{"formula": "Rb2AgAuI6", "sg": "I4/mmm", "xc": "HSE06", "calculated band gap [eV]": 0.8}
{"formula": "tetragonal HgF", "sg": "I4/mmm", "xc": "HSE06", "calculated band gap [eV]": 2.3}
{"formula": "Mn2Cu3Ge3", "sg": "P63/mcm", "xc": "r2SCAN", "calculated band gap [eV]": 0.0}
{"formula": "Ca4ZnO5", "sg": "P3m1", "xc": "HSE06", "calculated band gap [eV]": 3.3}
{"formula": "monoclinic TeCl", "sg": "C2/m", "xc": "HSE06", "calculated band gap [eV]": 1.5}
{"formula": "monoclinic Ba2SrZr2O7", "sg": "C2/m", "xc": "r2SCAN", "calculated band gap [eV]": 3.7}
{"formula": "tetragonal Lu11Ag9F42", "sg": "P4/m", "xc": "HSE06", "calculated band gap [eV]": 4.4}
{"formula": "tetragonal SiAs2S5", "sg": "P-421m", "xc": "HSE06", "calculated band gap [eV]": 3.1}